Simulation summary

Compound  Symmetry  System  Theory  Remark  Result
single Mo adatom on a pseudomorphic two-layer Ta film on Mo(110)  -  -  PBEsol  the same calculation in r2SCAN+rVV10 missed its lab check on metal adatoms; the added element's arrangement is assumed  adsorption energy referenced to the isolated gas-phase atom (negative if bound) -5.359 eV
4-atom Pd cluster on the bare (001) surface of tetragonal, β-Mo2N-type W2N  -  lowest form found, unreacted with the surface  PBEsol  the same calculation in r2SCAN+rVV10 missed its lab check; rests on an intact structure that is metastable against reacting with the surface; the surface is metastable, as it has a lower form  energy required to detach a single atom from the cluster onto the bare surface as an isolated adatom 0.31 eV; energy to split into supported clusters of 2 and 2 atoms 2.20 eV
oxidative attack of aqueous H2O2 on the Si–C bond of the SiF3-CH3 cluster used to model a low-κ organosilicate  -  3 further explicit waters, etchant at 1 mol/L, multistep oxidation  ωB97M-V/C-PCM//B3LYP-D4  this method missed its lab check; probably too high, as this functional overestimates saddles with a long O-O bond  Gibbs free energy of activation ΔG‡ at 25 °C for the greatest climb from the reactants or any previously reached minimum 142.0 kJ mol⁻¹; log10 of the per-bond transition state theory rate in s⁻¹ at 25 °C in 1 M etchant -12.1
D019 MgCd3  P63/mmc  r2SCAN structure  LAK  -  average Fermi velocity 11.6 ×10⁵ m/s